DFT results

compound	symmetry	case	theory	remark	density of states N(E) averaged over approximately EF ± 0.4 eV [states/eV per atom]
Al3 Cu1 Pt2	No. 115	-	r2SCAN	-	0.374
B2 VRu	-	In_V, 6.25% In	TASK	-	1.295
Ge3 Mo4 Si5	No. 99	Nb_Mo (site 4 of 4), 1 in 16	OFR2	-	0.197
CoPtNi3Al5	P4mm	-	rVV10	-	0.467
C8 Mo1 Si7	No. 156	Ge_Si (site 3 of 7), 4.76% Ge	r2SCAN	doubtful: the cells may differ in a second way, such as a distortion that only some of them made, so their differences needn't come from the stated change	0.112
Zr2TaRh	P4/mmm	Sn substituting for Ta, 1 in 8	PBEsol	-	0.899
Sc5 Te4	No. 87	-	mBEEF	-	1.027
Mo5 N3 W1	No. 156	-	BEEF-vdW	-	0.596
Pt1 Se2 Te2 Zr1	No. 156	Va_Zr^{×} (next to 6 Se), 36-atom cell	r2SCAN	-	0.321
Cs2 La1 O6 Ru1	No. 139	-	r2SCAN	-	0.576
Ag1 In4	No. 139	C_i^{×}, 25-atom cell	r2SCAN	doubtful	0.366
Al3 Au2 Y3	No. 157	Pd_Au, 1 in 6	r2SCAN	-	0.580